Computed values

Task: estimate the r2SCAN+D3(BJ) result for Cu2SiGeO6 (space group Pmm2).
Answer: mean distance from Ge to its 4 nearest neighbours 1.766 Å

Q: What does DFT-LDA give for the rhombohedral Au₆Cu₇ (101̄1) surface (space group No. 166) (film 8.4 angstroms in thickness)?
A: The calculated band gap is 0.0 eV.